Calculations on Al2CuPN4 [I-42m, no. 121] with r²SCANh yield a magnetization M of 0.00 μB per atom.

With r²SCAN+rVV10, we obtain for MoCaO3 [Pnma, no. 62] a magnetization M of 0.00 μB per atom.

Calculations on RhY2Sb [Pnma, no. 62] with r²SCAN yield a magnetization M of 0.11 μB per atom.

Calculations on Bi3InZn3 [P-62m, no. 189] with r²SCAN+rVV10 yield a magnetization M of 0.00 μB per atom.

Calculations on Ta2PtSn3 [P-3m1] with r²SCAN yield a magnetization M of 0.00 μB per atom.

With r²SCAN, we obtain for Zr2VBi [I4/mcm] a magnetization M of 0.00 μB per atom.

Calculations on FePtSi [Pnma] with r²SCAN yield a magnetization M of 0.00 μB per atom.

Calculations on IrOsTa [Cmmm, no. 65] with r²SCAN yield a magnetization M of 0.00 μB per atom.

Calculations on InNaTe2 [I-42d, no. 122] with r²SCAN+rVV10 yield a magnetization M of 0.00 μB per atom.

With r²SCAN+U, we obtain for IrFe7O12 [R3, no. 146] a magnetization M of 0.25 μB per atom.

Calculations on RhCoFeSbAs4 [P1, no. 1] with r²SCAN+rVV10 yield a magnetization M of 0.02 μB per atom.

Calculations on SrZrB2O6 [P6_3/m, no. 176] with r²SCAN yield a magnetization M of 0.00 μB per atom.

With r²SCAN, we obtain for CoFe11B24 [Cmc2_1, no. 36] a magnetization M of 0.00 μB per atom.

With r²SCAN, we obtain for CaAu3BiF2 [P21/c] a magnetization M of 0.00 μB per atom.

With r²SCAN, we obtain for RaI2 [Fm-3m, no. 225] a magnetization M of 0.00 μB per atom.

Calculations on Ta3TiGa3Sr5O18 [P3, no. 143] with r²SCAN yield a magnetization M of 0.00 μB per atom.

With r²SCAN, we obtain for Pd3Te2 [Ia-3d, no. 230] a magnetization M of 0.00 μB per atom.

Calculations on Ru2Au3O6 [C2/m, no. 12] with r²SCAN yield a magnetization M of 0.00 μB per atom.

Calculations on TiY10B16O3 [P-3m1, no. 164] with GGA-PBEsol yield a magnetization M of 0.00 μB per atom.

With r²SCAN+rVV10, we obtain for Cr2ZrGeTe6 [Fdd2] a magnetization M of 0.60 μB per atom.

With r²SCAN, we obtain for In4YLa [Pmma, no. 51] (remark: the magnetic order is undecided) a magnetization M of 0.06 μB per atom.

With r²SCAN, we obtain for Mo2ZrO5 [P1, no. 1] (remark: the magnetic order is undecided) a magnetization M of 0.01 μB per atom.

With r²SCAN, we obtain for Ru4Si3 [Pnma, no. 62] a magnetization M of 0.00 μB per atom.

With r²SCAN+rVV10, we obtain for Al3CO2 [R-3m, no. 166] a magnetization M of 0.00 μB per atom.